According to PET-OMat-S (machine-learned potential), tetragonal Zr₄CuP [P4/mcc] has a formation energy of -0.56 eV atom⁻¹.
According to vdW-DF-C09, tetragonal LaRhPdSbAs [P4/nmm] (remark: doubtful: it includes the strain energy of another functional's geometry) has a formation energy of -0.92 eV atom⁻¹.